r2SCAN+rVV10 run on amorphous SiO2 with 4.1 OH per nm², reaction O-H* + O-Ta(OEt)4* → (O)2Ta(OEt)3* + EtOH (later ligand exchange; following O-H* + Ta(OEt)5 → O-Ta(OEt)4* + EtOH; the grafted Ta is bonded to one O and one OH of the surface), 1.45 nm² cell (remark: one patch of a glass that a learned potential made) finished: highest occupied level of the slab (before the step, relative to vacuum) = -6.49 eV, lowest unoccupied level of the slab (before the step, relative to vacuum) = -1.56 eV, change in the cell's outward dipole (at the transition state, from the surface before the step) = 0.08 e Å
r2SCAN+rVV10 run on H-covered Si(111) with one adatom bound to each topmost Si, etch step (*Si)2SiBr2 + HBr(g) → (*Si)SiBr3 + *SiH (HBr breaking the Si-Si back bond; once the site has reacted with 1 HBr), supercell cross-section 1.15 nm² (remark: its k-points omit Γ, so the gap may be too wide) finished: highest occupied level of the slab (before the step, relative to vacuum) = -5.39 eV, lowest unoccupied level of the slab (before the step, relative to vacuum) = -3.91 eV
r2SCAN+rVV10 run on Si3N4 (amorphous, surface F: 4.3 nm⁻², surface NH: 4.3 nm⁻²), etch step (*N)2(*NH)SiF + HF(g) + NH3(g) → (*N)(*NH)SiF2 + *NH + NH3(g) (HF breaking the Si-N back bond (to *N), with NH3 as the proton's relay), Si site with initial bond lengths Si-F 1.59 Å and Si-N 1.69, 1.80, 1.84 Å, breaking the 1.84 Å bond, 1.16 nm² cell (remark: its edge-sharing tetrahedra may be unusually reactive; one patch of a glass that a learned potential made; one site of one small amorphous model; the surface is metastable, as it has a lower form) finished: highest occupied level of the slab (after the step, with any gaseous product gone, relative to vacuum) = -6.42 eV, lowest unoccupied level of the slab (after the step, with any gaseous product gone, relative to vacuum) = -2.05 eV, change in the cell's outward dipole (after the step, with any gaseous product gone, from the surface before the step) = -0.09 e Å
r2SCAN+rVV10 run on bare In0.5Ga0.5As(110), etch step *AsH2 + *AsH → *As + AsH3(g) (AsH3 forming from AsH2 and a neighbouring AsH; once the site has reacted with 3 HBr), 1.46 nm² cell (remark: its k-points omit Γ, so the gap may be too wide; the alloy is an ordered stand-in; the initial surface may have a lower form) finished: highest occupied level of the slab (before the step, relative to vacuum) = -6.05 eV, lowest unoccupied level of the slab (before the step, relative to vacuum) = -4.38 eV
r2SCAN+rVV10 run on hydroxylated α-Al2O3(0001) (15.3 bridging OH nm⁻²), reaction O-TiCl3* + H2O → O-TiCl2(OH)* + HCl (co-reactant's ligand exchange; following O-H* + TiCl4 → O-TiCl3* + HCl; the grafted Ti is bonded to one O and two OH of the surface), slab area 1.37 nm² per cell finished: highest occupied level of the slab (before the step, relative to vacuum) = -7.06 eV, lowest unoccupied level of the slab (before the step, relative to vacuum) = -4.18 eV, highest occupied level of the slab (after the step, with any gaseous product gone, relative to vacuum) = -6.68 eV, lowest unoccupied level of the slab (after the step, with any gaseous product gone, relative to vacuum) = -3.34 eV
r2SCAN+rVV10 run on bare Cu2O(111), reaction ZnEt2 → ZnEt* + Et* (dissociative adsorption), slab area 1.24 nm² per cell (remark: the reference surface relaxed to a lower form) finished: highest occupied level of the slab (before the step, relative to vacuum) = -5.05 eV, lowest unoccupied level of the slab (before the step, relative to vacuum) = -4.19 eV, change in the cell's outward dipole (at the transition state, from the surface before the step) = 0.46 e Å